Calculated properties

Q: What does r2SCAN meta-GGA give for the complex formed by an oxygen interstitial and a substitutional nitrogen dopant in diamond cubic Si (charge 0, C1 symmetry, local vibrational mode: the 3rd highest of 4)?
A: The fraction of the mode's kinetic energy localized on the defect's N atom is 0.74, the squared amplitude of the normalized mass-weighted eigenvector on a Si atom 1.62 Å from the defect O is 0.12, the squared amplitude of the normalized mass-weighted eigenvector on a Si atom 1.81 Å from the defect N is 0.06, the squared amplitude of the normalized mass-weighted eigenvector on a Si atom 1.85 Å from the defect N is 0.05 and the angle of the mode eigenvector to a ⟨111⟩ axis at the defect's nitrogen atom is 25 deg.

Task: estimate the optB88-vdW//r²SCAN+rVV10 result for the reaction C2H5O* + H2O → EtOH + OH* at a full inhibitor layer of ethanol (bound by EtOH + OH* → C2H5O* + H2O; 4.1 per nm²) on a-TiO₂ with a surface OH coverage of 4.1 per nm² (lateral cell area: 1.46 nm²) (remark: r2SCAN+rVV10 missed its lab check on layers' densities and losses; one patch of a glass that a learned potential made).
Answer: Ea from the adsorbed state 0.83 eV, TS energy relative to separated reactants 0.05 eV, energy change of reaction from isolated reactants to adsorbed products -0.27 eV, reaction energy from the separated reactants to the separated products 0.48 eV and desorption energy of the gaseous by-product 0.75 eV

Task: estimate the optB88-vdW//rev-vdW-DF2 result for the H₂* + Cl* -> HCl* + H* step on the Rh(111) slab (remark: the same calculation in rev-vdW-DF2 missed its lab check; only an estimate, as no saddle converged).
Answer: activation energy Ea (reference: reactants adsorbed separately) 1.42 eV

Q: What does ωB97X-D3(BJ) give for gaseous Nb(NMe2)2 (name: bis(dimethylamido)niobium)?
A: The distance from the niobium centre to a ligand nitrogen atom is 1.971 angstrom and the N–Nb–N interatomic angle is 138 deg.

Task: estimate the rev-vdW-DF2//r²SCAN+rVV10 result for HCl on rutile-phase SnO₂(110) bearing 4.7 singly coordinated OH and 4.7 bridging OH per nm² (adsorbed as the whole molecule, 0.78 per square nanometre) (remark: not checked against measurements; depends on the slab's thickness; at best metastable, as a reacted form is lower in r2SCAN+rVV10).
Answer: electronic adsorption energy ΔE_ads, exothermic negative -0.47 eV

Task: estimate the HSE06//r²SCAN+rVV10 result for the removal of one surface atom as AlF3(g) on initially clean amorphous Al₂O₃ with 2.7 O atoms per nm² each replaced by 2 F (lateral cell area of 1.11 nm²) (remark: not checked against measurements; a rebuilt layer, which a real surface needn't reach; an upper bound; one patch of a glass that a learned potential made; the slab may be too thin).
Answer: minimum removal energy over the sites sampled, any ligands coming from the surface 4.45 eV

Task: estimate the r²SCAN+rVV10 result for planar-constrained hexagonal h-Ga₀.₇₅Sc₀.₂₅N with 8.33% of the cations replaced by Lu (σ = 0, single SQS configuration, Ga₃₂Sc₁₂Lu₄N₄₈).
Answer: effective coordination number of Ga 3.9, mean Ga bond length 1.996 angstrom, effective coordination number of Lu 4.7, mean Lu bond length 2.193 angstrom, effective coordination number of Sc 4.6 and mean Sc bond length 2.127 angstrom

Task: estimate the B2GP-PLYP-D3(BJ)//ωB97X-D3(BJ) result for the gas-phase dissociative ionization e⁻ + SiH3(iPr) → SiH3 + iPr⁺ + 2 e⁻ (remark: not checked against measurements).
Answer: thermodynamic threshold energy at 0 K 10.69 eV

Q: What does transition-state theory on r²SCAN-D4//PBE0-D3(BJ) give for the gas-phase reaction Zr(OEt)4 + HF → ZrF(OEt)3 + EtOH (remark: not checked against measurements; the saddle lies below the separated products; the reactants first form a complex; the barrier from the reactants' complex may be much higher; at the collision or kT/h limit)?
A: The log10(k′/s⁻¹), with k′ the pseudo-first-order rate constant at 100 Pa co-reactant and 200 °C is 6.9 and the log10(k′/s⁻¹), with k′ the pseudo-first-order rate constant at 100 Pa co-reactant and 300 °C is 6.9.

Q: What does rev-vdW-DF2 give for WOF adsorbed on the W (110) facet?
A: The ΔZPE of adsorption is 0.05 eV, the q_ads (Bader) is -0.64 e, the ΔΦ_ads at an area of 1.14 nm² per adsorbate is 0.16 eV and the highest-frequency harmonic mode of the adsorbate is 695 cm^-1.

Task: estimate the HSE06 on r²SCAN geometries result for an O atom (neighbours Ga at 1.83 Å (which has 4 O), Ga at 1.90 Å (4 O), Ga at 2.06 Å (5 O); 2.39 Å from the defect) at an O vacancy holding one H (charge +1; as H on metal; the missing O was bonded to 4 Ga; nearest metals Ga at 1.8 Å, Ga at 2.1 Å, Ga at 2.2 Å, Ga at 2.3 Å and Ga at 3.4 Å) in amorphous Ga₂O₃ (remark: such values missed their lab check; a learned potential made the glass).
Answer: oxygen-17 quadrupolar coupling C_Q 6.69 MHz and EFG asymmetry parameter η 0.26

Q: What does RPBE on r²SCAN geometries give for carbon-site cobalt in hexagonal MoC (P-6m2) (Δμi ≤ 0 and vacancy E_f ≥ 0 as the only bounds on the rich limits, no limits from other compounds) (remark: not checked against measurements)?
A: The E_sol(Co), Mo-rich, μ_Co = E_bulk(Co) is 4.41 eV and the E_sol(Co), C-rich, μ_Co = E_bulk(Co) is 4.78 eV.

Q: What does r2SCAN meta-GGA give for interstitial Ru in rhombohedral YOF (R-3m) (remark: the spin is unsure; a lower state may be missing)?
A: The unpaired electron count at charge +5 is 3, the unpaired electron count at charge +4 is 2, the unpaired electron count at charge +3 is 1, the unpaired electron count at charge +2 is 0.0, the unpaired electron count at charge +1 is 1 and the unpaired electron count at charge 0 is 2.

Task: estimate the r2SCAN meta-GGA result for (10-10) cleavage of hexagonal SiC (P6₃mc) (4H phase, cut across a 0.89 Å interplanar gap, Si and C in the top layer of each surface) (remark: on a k-mesh that may miss the band edges).
Answer: calculated band-gap energy at an unrelaxed cleavage opening of 0.15 Å 2.59 eV, calculated band-gap energy at an unrelaxed cleavage opening of 0.3 Å 2.48 eV, calculated band-gap energy at an unrelaxed cleavage opening of 0.45 Å 2.28 eV, calculated band-gap energy at an unrelaxed cleavage opening of 0.54 Å 2.12 eV, calculated band-gap energy at an unrelaxed cleavage opening of 0.6 Å 2.01 eV and calculated band-gap energy at an unrelaxed cleavage opening of 0.8 Å 1.61 eV

Task: estimate the r2SCAN meta-GGA result for low-density amorphous InGaZnO₄ (5.53 g/cm³) with one O atom replaced by N (site: O, original bonds: O–Ga 1.81 Å, O–Ga 1.90 Å, O–In 2.14 Å) (remark: a learned potential made the glass; not checked against measurements, and a related check on crystals missed; the RPA puts such levels lower in energy; one site in one model).
Answer: (+/−) transition level below the conduction band 0.80 eV

Task: estimate the harmonic transition-state theory on RPBE//rev-vdW-DF2 result for the reaction IrCl(CO)3* → Ir(CO)3* + Cl* on Si-terminated IrSi(011) (axes b < a < c) (remark: it probably has a faster way to split).
Answer: log10(k1/s⁻¹), forward step, T = 200 °C 5.6, log10(k1/s⁻¹), forward step, T = 300 °C 6.6, log10(k1/s⁻¹), forward step, T = 400 °C 7.3, log10 of the reverse rate constant in s⁻¹ at 300 °C, per site at unit coverages 0.9 and log10 of the reactive uptake coefficient per gas-surface collision at T = 300 °C 0.0